Simulation summary

Pt(001) on La2SiO5(100) (X1 oxyorthosilicate structure) by r²SCAN+rVV10 => separation between the metal and substrate slabs 2.20 Å
Ru(0001) on a LaScO3(001) substrate by r²SCAN+rVV10 => separation between the metal and substrate slabs 1.72 Å
Sc(0001) on a TaN-terminated Ta2N(11−21) substrate by r²SCAN+rVV10 => separation between the metal and substrate slabs 2.25 Å
La(111) on SiC(110) (zinc blende structure) by r²SCAN+rVV10 => separation between the metal and substrate slabs 2.14 Å
Tl(0001) on a MgWO4(010) substrate by r²SCAN+rVV10 => separation between the metal and substrate slabs 2.84 Å
Co(0001) on TaC(001) (rock salt structure) by r²SCAN+rVV10 => separation between the metal and substrate slabs 2.01 Å
Au(001) on an Al2SiO5(001) substrate by r²SCAN+rVV10 => separation between the metal and substrate slabs 2.05 Å
K(110) on a rock salt-structured TaN(110) substrate by r²SCAN+rVV10 => separation between the metal and substrate slabs 2.11 Å